Simulation summary

We ran rev-vdW-DF2 on the band of the Mo-F stretch of F bonded to Mo (one mode per cell) at the reacting site after the step MoF6 → MoF5* + F* on bare Ru(0001) (1.0 nm² cell) (remark: the product may have lower forms) and found that its average length of the bonds undergoing the stretching vibration is 1.852 Å.
We ran DFT (PBEsol) on the band of the antisymmetric N-H stretch of NH2 bonded to Si (2 modes per cell) at the reacting site after the step N-H* + Hf(NMe2)4 → N-Hf(NMe2)3* + HNMe2 on β-Si3N4(0001) with 6.0 NH2 and 6.0 NH per nm² (1.5 nm² cell) (remark: the product may have lower forms) and found that its average length of the bonds undergoing the stretching vibration is 1.023 Å.
When the band of the antisymmetric Si-C stretch of CH3 bonded to Si (mixed with the rock of CH3 bonded to Si; one mode per cell) at the reacting site after the step Si-H* + SiMe3(NMe2) → Si-SiMe3* + HNMe2 on Si(110) with 100% of its topmost atoms present as Si–H (one H each) (1.3 nm² supercell) is calculated with DFT (PBEsol) (remark: the product may have lower forms), the average length of the bonds undergoing the stretching vibration is 1.879 Å.
We ran DFT (PBEsol) on the band of the antisymmetric N-C stretch of CH3 bonded to N (mixed with the skeletal bend at Hf bonded to three N and O; 3 modes per cell) at the reacting site after the step O-H* + Hf(NMe2)4 → O-Hf(NMe2)3* + HNMe2 on Ge(100)-(2×1), with one OH and one H on each dimer, and every OH on the same side of the row (1.3 nm² cell) (remark: the product may have lower forms) and found that its average length of the bonds undergoing the stretching vibration is 1.448 Å.
We ran rev-vdW-DF2 on the band of the antisymmetric C-H stretch of CH3 bonded to C (the lower in wavenumber of 2 such; 2 modes per cell) at the reacting site after the step O-H* + Hf(MeCp)2Me(OMe) → O-Hf(MeCp)2(OMe)* + CH4 on SiO2(101) (α-cristobalite, 4.9 single silanols/nm²) (1.6 nm² supercell) (remark: the product may have lower forms) and found that its average length of the bonds undergoing the stretching vibration is 1.102 Å.
We ran r2SCAN+rVV10 on the band of the Si-N stretch of N bonded to two C and Si (one mode per cell) at the reacting site after the step O-H* + SiMe2(NMe2)2 → O-SiMe2(NMe2)* + HNMe2 on OH-terminated α-Al2O3(0001) with 15.3 bridging OH nm⁻² (1.4 nm² supercell) (remark: the product may have lower forms) and found that its average length of the bonds undergoing the stretching vibration is 1.760 Å, its interatomic force constant along the bond axis, from the Cartesian Hessian is 16.2 eV/Å² and its participation of the named motion in the band is 22 %.
We ran r2SCAN+rVV10 on the band of the antisymmetric Hf-F stretch of F bonded to three Hf (mixed with the Hf-F stretch of F bonded to two Hf; 3 modes per cell) on fluorinated monoclinic HfO2(-111), with 18.3 F per nm² (1.3 nm² supercell) and found that its average length of the bonds undergoing the stretching vibration is 2.175 Å, its interatomic force constant along the bond axis, from the Cartesian Hessian is 6.4 eV/Å² and its participation of the named motion in the band is 50 %.
When the band of the C-H stretch of CH3 bonded to N (mixed with the antisymmetric C-H stretch of CH3 bonded to N; the 2nd highest in wavenumber of 3 such; one mode per cell) at the reacting site after the step N-H* + Hf(NMe2)4 → N-Hf(NMe2)3* + HNMe2 on AlN(10-10), with one NH2 on each top Al and one H on each top N (0.9 nm² cell) is calculated with rev-vdW-DF2 (remark: the product may have lower forms), the average length of the bonds undergoing the stretching vibration is 1.111 Å.